compound & symmetry & case & method & remark & result \\
\hline
adsorbed NO layer on Si-terminated h-MoSi$_{2}$(10$\bar{1}$1) & - & 1.07 nm² cell & optB88-vdW//rev-vdW-DF2 & not checked against measurements; the surface itself rearranges; at best metastable in rev-vdW-DF2; a structure isn't fully relaxed & coverage-averaged adsorption energy at 10.3/nm², per adsorbate, negative when stable -1.76 eV \\
H-terminated Si(100)-(2×1) with one H per dimer atom & - & reaction Si-H* + Hf(MeCp)2Me(OMe) → Si-Hf(MeCp)2(OMe)* + CH4 (ligand exchange on a hydrogen-ended surface), 1.18 nm² cell & ωB97M-V//r2SCAN+rVV10 & not checked against measurements; includes a rearrangement after desorption & ΔE‡_overall, largest rise from any state to a subsequent one, desorption step included 1.64 eV \\
non-crystalline In–Ga–Zn oxide with [In]:[Ga]:[Zn] = 2:1:1 & - & O atom (bonded to 1 In, 1 Ga and 1 Zn; 2.82 Å from the defect) at interstitial H (charge +1; as a hydroxyl; nearest metals In at 2.6 Å, In at 2.8 Å, In at 2.8 Å, In at 3.0 Å and Ga at 3.1 Å) & r2SCAN & not checked against measurements; a learned potential made the glass; without the cell's charged background, about 0.2 eV higher per unit of positive charge; with the core hole its sign may differ & initial-state oxygen 1s core-electron binding energy minus its mean value in the film without defects 0.42 eV; O 1s binding energy shift in the initial-state approximation, relative to the same atom without the defect 0.03 eV \\
bixbyite In2O3 & Ia-3 & Si on In's site, charge +1, S6 symmetry, local vibrational mode: the 3rd highest of 3 found about its light atoms, mostly of atoms other than the defect's Si, 2-fold degenerate, in a phonon gap & PBEsol at r2SCAN's lattice & its lab check passed, but had no case like this; further local modes may be missing; may lie within the host's longitudinal optical band & harm. freq. 260 cm-1 \\
MoOF$_{3}$(a) → MoF$_{3}$(a) + O(a) on the Mo(111) facet & - & - & r2SCAN+rVV10//rev-vdW-DF2 & this method puts whole depositions too far uphill & reaction energy at infinite separation of the adsorbed species -0.33 eV \\
ethylcyclopentadienyl (EtCp) adlayer on Rh(211) & - & 1.07 nm² cell & r2SCAN+rVV10//rev-vdW-DF2 & not checked against measurements; the slab's lower magnetic state isn't used & ΔE$_{f}$ per adsorbate at 0.9 nm^-2 vs. CH$_{4}$(g) and H$_{2}$(g), mean 4.97 eV; ΔE$_{f}$ per adsorbate at 1.9 nm^-2 vs. CH$_{4}$(g) and H$_{2}$(g), mean 5.03 eV; ΔE$_{f}$ per adsorbate at 2.8 nm^-2 vs. CH$_{4}$(g) and H$_{2}$(g), mean 5.38 eV; ΔE$_{f}$ per adsorbate at 3.7 nm^-2 vs. CH$_{4}$(g) and H$_{2}$(g), mean 6.06 eV \\
a 3-atom Ir cluster on bare RuO2(110) & - & unreacted with the surface & PBEsol & the same calculation in r2SCAN+rVV10 missed its lab check; the slab's magnetism may be an artefact & energy of the heaped or upright form less the flat-lying form 0.36 eV \\
gaseous HfH(iPr)3 & - & name: hydridotriisopropylhafnium & ωB97M-V without VV10//ωB97X-D3(BJ) & - & μ 1.13 D \\